First-principles data

According to r2SCAN meta-GGA, Cs2PdF5 in P4/mmm has an electron density of states mass of 7.1 m_e, an effective density of conduction states at 300 K of 4.8e+20 per cm³, a distance to the next conduction band of its spin of 0.10 eV, a hole mass of 0.55 m_e, a hole density of states mass of 6.6 m_e and an effective density of valence states at 300 K of 4.2e+20 per cm³. According to r2SCAN meta-GGA, Y4Ga3Si in Pmm2 has a mean Bader charge (Y) of 1.55 e, a mean Bader charge (Ga) of -1.50 e and a mean Bader charge (Si) of -1.71 e. At the r²SCAN+rVV10 level, KLiCuBr3 in C2/m shows a distance to the next valence band of 0.04 eV. At the r2SCAN meta-GGA level, AgP2 in P21/c shows an energy above hull of 0.0 meV/atom, a cohesive energy of 3.26 eV/atom and a density of 4.96 g/cm³. Experiment gives it a density of 5.01 g/cm³.